Calculations on substitutional Co on the Al site (CoAl) in α-Al2O3 in R-3c, No. 167 (charge +1, spin 1/2, about C3 symmetry, nucleus: Al with 6 O at 1.83 to 2.01 Å, 2.64 Å from the atom with the most spin) with DD-PBE0 on HSE06 geometries yield a quadrupole coupling eQVzz/h of ²⁷Al of 4.61 MHz and a net spin on the atom (in its Voronoi cell) of 0.002 electrons.